Formula & Space group & Theory & Heat of formation [eV/atom] \\
\hline
Cu2HoO4 & C2/c, no. 15 & r2SCAN & -1.94 \\